| compound | space group | case | method | remark | result |
|---|---|---|---|---|---|
| (101)-oriented alpha-cristobalite SiO2 with a silanol number of 4.9 OH/nm2 (all single silanols) | - | reaction O-AlMeCl* + H2O2 → O-AlCl(OOH)* + CH4 (co-reactant's ligand exchange; following O-H* + AlMe2Cl → O-AlMeCl* + CH4; the grafted Al is bonded to one O and one OH of the surface), 1.63 nm² cell | rev-vdW-DF2//r²SCAN+rVV10 | r2SCAN+rVV10 missed its lab check on barriers | activation barrier (from the adsorbed state) 1.03 eV; transition-state energy (relative to the separated reactants) 0.20 eV; reverse barrier (from the adsorbed products) 1.75 eV |
| bare Si(100)-p(2×2), buckled-dimer reconstruction | - | reaction MoO2Cl* → MoO2* + Cl* (further dissociation; following MoO2Cl2 → MoO2Cl* + Cl*; the grafted Mo is bonded to one Si of the surface), 1.18 nm² cell | RPBE//r²SCAN+rVV10 | not checked against measurements; a lower path may exist; a spin crossing wasn't calculated; its electronic state is in doubt; other bonds change too; the products lie above the transition state; the saddle covers only part of the step | activation barrier (largest rise from a minimum to a saddle) 1.33 eV |
| O interstitial at the SiO2/Si0.75Ge0.25(001) interface (Si0.75Ge0.25 strained to Si) | - | 0.8 Å into the Si0.75Ge0.25 from interface 2, bonded to 2 Si at charge 0, bonded to 2 Si at charge -2 | HSE06 | one site in one model; one charge is only metastable; its rebonding leaves an atom further out short of a bond; this method missed its lab check | transition level above valence band of Si0.75Ge0.25 (0/-1) 4.33 eV; transition level below conduction band of Si0.75Ge0.25 (0/-1) -3.42 eV; transition level above valence band of amorphous SiO2 (0/-1) 8.72 eV; transition level below conduction band of amorphous SiO2 (0/-1) -1.25 eV; transition level above valence band of Si0.75Ge0.25 (0/-2) 2.37 eV; transition level below conduction band of Si0.75Ge0.25 (0/-2) -1.46 eV |
| zinc-blende GaP | F-43m, cubic | Ga self-interstitial, net spin 0 μB at charge +3 and 1 μB at charge +2 | HISS | such values missed their lab check | vertical emission energy if radiative (electron capture at charge +3) 1.93 eV; vertical photoionization energy (electron release from charge +2) 2.24 eV; vertical emission energy if radiative (hole capture at charge +2) 0.30 eV; vertical photoionization energy (hole release from charge +3) 0.61 eV |
| zinc-blende ZnSe | F-43m, cubic | As dopant on a Se site, charge -1, no free-carrier scattering, 1e20 defects/cm³ | r²SCAN + T-matrix and Boltzmann transport | this method missed its lab check on dopants that give free carriers; the defect's scattering is probably a little low; the change in the bonds probably reaches beyond the atoms calculated | mean phonon-defect scattering rate from the force-constant change alone (0.5 THz) 0.0013 ns⁻¹; mean phonon-defect scattering rate from the force-constant change alone (1 THz) 0.057 ns⁻¹; mean phonon-defect scattering rate from the force-constant change alone (1.5 THz) 1.5 ns⁻¹; mean phonon-defect scattering rate from the force-constant change alone (2 THz) 15 ns⁻¹; mean phonon-defect scattering rate from the force-constant change alone (3 THz) 15 ns⁻¹ |
| amorphous In-Ga-Zn-O (In:Ga:Zn = 5:1:3) | - | O atom (bonded to 3 In; 3.47 Å from the defect) at an O vacancy holding one H (charge -1; as H on metal; the missing O was bonded to 3 In and 1 Zn; nearest metals In at 1.6 Å, In at 2.0 Å, Zn at 2.1 Å, In at 2.7 Å and In at 3.4 Å) | r2SCAN | not checked against measurements; a learned potential made the glass; it may ionize in a larger cell; metals trap two of the electrons, and in HSE06 such forms are almost never as stable as charge +1; without the cell's charged background, about 0.2 eV higher per unit of positive charge; with the core hole its sign may differ | initial-state O 1s binding-energy shift (relative to its element's mean in the defect-free film) -0.22 eV; initial-state O 1s binding-energy shift (relative to the same atom without the defect) 0.04 eV |
| Ca interstitial in hydrogenated amorphous silicon (a-Si:H, 10 at.% H) | - | mean over cells' lowest sites | DD-PBE0 on r²SCAN geometries | not checked against measurements; a learned potential made the glass | transition level above valence band (+2/0) 0.59 eV |
| interstitial-type O defect near the boundary of non-crystalline HfO2 on non-crystalline InGaZnO4 | - | 0.7 Å into the amorphous InGaZnO4 from interface 1, bonded to 1 In + 1 O at charge +1, bonded to 1 Ga + 1 In + 1 Zn at charge -2, Fermi level at the VBM of amorphous InGaZnO4, against O2 molecules | r2SCAN | one site in one model; not checked against measurements | formation energy (charge +1) 0.07 eV; formation energy (charge 0) 0.63 eV |